Simulation summary

In$_5$Se$_8$ (I-4m2, tetragonal); r2SCAN+SOC (remark: doubtful: the cells may differ in a second way, such as a distortion that only some of them made, so their differences needn't come from the stated change); density of states within about 0.4 eV of the Fermi energy 0.596 states/eV per atom
MgLa$_2$Zn$_3$In$_4$ (C222, orthorhombic), Ge replacing In ($\mathrm{Ge_{In}}$) (site 2 of 3), 1 in 12; LDA; density of states within about 0.4 eV of the Fermi energy 0.336 states/eV per atom
LaIrSbO$_6$ (P312, trigonal), neutral vacant O site ($\mathrm{Va_{O}}$), 27-atom cell; HSE; density of states within about 0.4 eV of the Fermi energy 0.005 states/eV per atom; net magnetic moment of the simulation cell (spin only) 3 μB; largest atomic spin magnetic moment 0.581 μB
Hf$_3$Zr$_3$GaSb$_2$ (P-62m, hexagonal); rev-vdW-DF2; density of states within about 0.4 eV of the Fermi energy 0.418 states/eV per atom
RuCo$_3$CuAl$_3$ (P4mm, tetragonal), neutral vacant Al site ($\mathrm{Va_{Al}}$) (next to 5 Al, 5 Co and 4 Ru), 32-atom cell; r²SCAN; density of states within about 0.4 eV of the Fermi energy 0.641 states/eV per atom; spin polarization ratio near the Fermi energy -37.12 %; net magnetic moment of the simulation cell (spin only) 17.52 μB; largest atomic spin magnetic moment 2.042 μB
VNiP (P-62m, hexagonal); HSE; density of states within about 0.4 eV of the Fermi energy 0.407 states/eV per atom
Ir$_3$Co$_4$ (Imm2, orthorhombic); GGA-PBEsol (remark: not the ground state); density of states within about 0.4 eV of the Fermi energy 1.323 states/eV per atom; spin polarization ratio near the Fermi energy -13.29 %; largest atomic spin magnetic moment 1.575 μB
Ba2GaAsP (Pmmn), neutral Ga-on-As antisite, 30-atom cell; WC; density of states within about 0.4 eV of the Fermi energy 0.384 states/eV per atom